Calculated properties

Formula & Symmetry & Method & ΔH$_{f}$ [eV per atom] \\
\hline
BiSbSe$_{2}$Te & R3m & LDA & -0.26 \\